Calculated properties

gaseous Ge(hmds)2, name: bis(bis(trimethylsilyl)amido)germanium | ωB97X-D3(BJ) | ZPE correction 12.596 eV